Computed values

2H-AgGaO2 by r²SCAN+rVV10 => shear modulus 48 GPa, Young's modulus 131 GPa
Y6MoO12 (R-3) by r²SCAN+rVV10 => shear modulus 73 GPa, Young's modulus 190 GPa
Gd2HfN3 (P-3m1) by DFT-r2SCAN => shear modulus 138 GPa, Young's modulus 335 GPa
Cs2Sn2Se5 (C2/c) by r²SCAN+rVV10 => shear modulus 12 GPa, Young's modulus 31 GPa
CrSnO2 (R-3m) by DFT-r2SCAN => shear modulus 66 GPa, Young's modulus 173 GPa
ScZr2Co (Pnma) by DFT-r2SCAN => shear modulus 33 GPa, Young's modulus 90 GPa
Y5ThN6 (C2/m) by DFT-r2SCAN => shear modulus 116 GPa, Young's modulus 285 GPa
Mn6AlGe (C2/m) by DFT-r2SCAN => shear modulus 58 GPa, Young's modulus 139 GPa